DFT results

1. Mo₆PtAg (Pm-3), Ni at the Pt position, 1-in-4 replacement: BEEF-vdW density of states within about 0.4 eV of the Fermi energy 0.978 states/eV per atom
2. AuCu₄In (F-43m), Sn at the In position, 1-in-4 replacement: r²SCAN density of states within about 0.4 eV of the Fermi energy 0.334 states/eV per atom
3. Hf₆FeTe₂ (P31m): LAK density of states within about 0.4 eV of the Fermi energy 0.617 states/eV per atom
4. MoP₂ (Cmc2₁): HSE density of states within about 0.4 eV of the Fermi energy 0.125 states/eV per atom
5. SrCu3Ge2 (P63/mmc), Ag substituting for Cu (7-fold site), 1 in 18: GGA-PBEsol density of states within about 0.4 eV of the Fermi energy 0.383 states/eV per atom
6. TaMoCuAl₈ (Cm): r2SCAN+SOC (remark: doubtful: the average over energy may be far from the value at the Fermi level itself, and can even change the other way) density of states within about 0.4 eV of the Fermi energy 0.226 states/eV per atom
7. NbO-type MoN, O at the N position, 1-in-12 replacement: PBEsol+D3(BJ)-ATM density of states within about 0.4 eV of the Fermi energy 0.374 states/eV per atom
8. TaWN (P31m): r2SCAN+SOC density of states within about 0.4 eV of the Fermi energy 0.419 states/eV per atom
9. YRuAl₁₁ (C2/m): optB88-vdW density of states within about 0.4 eV of the Fermi energy 0.410 states/eV per atom
10. Mg₇In₂Ga (P3m1), neutral In vacancy (8-fold site), 40-atom simulation cell: SOGGA density of states within about 0.4 eV of the Fermi energy 0.333 states/eV per atom
11. Mg₂InBi (Pmmn), Cd at the In position, 1-in-8 replacement: WC density of states within about 0.4 eV of the Fermi energy 0.432 states/eV per atom
12. MgY₄Ga₃ (P4/mmm), Cd at the Mg position, 1-in-4 replacement: r2SCAN+SOC density of states within about 0.4 eV of the Fermi energy 0.506 states/eV per atom
13. Au₁₃Cu₃ (Amm2), neutral Cu on the Au site (site 1 of 7), 32-atom simulation cell: r²SCAN density of states within about 0.4 eV of the Fermi energy 0.257 states/eV per atom
14. BaPd2Ge (P63/mmc), neutral Pd vacancy, 32-atom cell: AM05 density of states within about 0.4 eV of the Fermi energy 0.579 states/eV per atom
15. BaIrGe (P4/nmm), Si at the Ge position, 1-in-16 replacement: BEEF-vdW density of states within about 0.4 eV of the Fermi energy 0.576 states/eV per atom
16. WMoRh₂ (I4/mmm): GGA-PBEsol density of states within about 0.4 eV of the Fermi energy 0.599 states/eV per atom
17. HfTiSe₃Te (P2₁/m), vanadium at the Ti position, 1-in-4 replacement: r2SCAN+D3(BJ) (remark: doubtful: the average over energy may be far from the value at the Fermi level itself, and can even change the other way) density of states within about 0.4 eV of the Fermi energy 0.276 states/eV per atom
18. SrMgCu₂Si₂ (C2/m): AM05 density of states within about 0.4 eV of the Fermi energy 0.390 states/eV per atom
19. PuSb₂ (Cmce), (110) slab, t_film = 8.6 Å: r²SCAN density of states within about 0.4 eV of the Fermi energy 0.951 states/eV per atom, spin polarisation in the vicinity of the Fermi level 72.65 %, largest atomic spin magnetic moment 5.262 μ_B
20. TaCo₂ (Fd-3m), Sn at the Co position, 1-in-16 replacement: r²SCAN density of states within about 0.4 eV of the Fermi energy 1.024 states/eV per atom, spin polarisation in the vicinity of the Fermi level 2.33 %, net spin magnetic moment per cell 24.37 μ_B, largest atomic spin magnetic moment 1.561 μ_B
21. Fe₄PdNi₇ (P-1), neutral Pd on the Fe site (next to 3 Fe, 8 Ni and 1 Pd), 24-atom simulation cell: r2SCAN+rVV10 density of states within about 0.4 eV of the Fermi energy 0.785 states/eV per atom, spin polarisation in the vicinity of the Fermi level -64.85 %, net spin magnetic moment per cell 32.09 μ_B, largest atomic spin magnetic moment 3.150 μ_B
22. Zr₂WTi₂C₅ (R3m), Ta at the Zr position (site 1 of 2), 1-in-8 replacement: r2SCAN+SOC density of states within about 0.4 eV of the Fermi energy 0.251 states/eV per atom
23. MgHf₂C (P6₃/mmc): HSE density of states within about 0.4 eV of the Fermi energy 0.470 states/eV per atom
24. B2 RuAl (Pm-3m), Cd at the Ru position, 1-in-16 replacement: r²SCAN density of states within about 0.4 eV of the Fermi energy 0.642 states/eV per atom
25. Ti₄CN₃ (Cmmm): r²SCAN density of states within about 0.4 eV of the Fermi energy 0.360 states/eV per atom
26. Hf4TaSe10 (P-3m1), Cl substituting for Se (site 1 of 5), 1 in 40: rVV10 density of states within about 0.4 eV of the Fermi energy 0.277 states/eV per atom
27. Hf₃Ti₃AlIn (Pmm2): MS-PBEl density of states within about 0.4 eV of the Fermi energy 0.956 states/eV per atom
28. Sn₃Ge₂Si₇ (Cm), As at the Ge position (next to 4 Si), 1-in-6 replacement: GGA-PBEsol density of states within about 0.4 eV of the Fermi energy 0.210 states/eV per atom
29. YPdZnGe₂ (I-4m2), Li at the Pd position, 1-in-5 replacement: HSE density of states within about 0.4 eV of the Fermi energy 0.178 states/eV per atom
30. enargite-type Cu₃SbS₄, Pt at the Cu position (site 1 of 2), 1-in-12 replacement: r²SCAN density of states within about 0.4 eV of the Fermi energy 0.315 states/eV per atom
31. Pt₄S₃Se₃Te₂ (P1), Ga at the Pt position (next to 5 S and 1 Se), 1-in-8 replacement: HSE06+D3(BJ) density of states within about 0.4 eV of the Fermi energy 0.172 states/eV per atom
32. Ag₆ZnGa₅ (C2/m), neutral Ag on the Ga site (next to 6 Ag and 6 Ga), 36-atom simulation cell: r²SCAN density of states within about 0.4 eV of the Fermi energy 0.299 states/eV per atom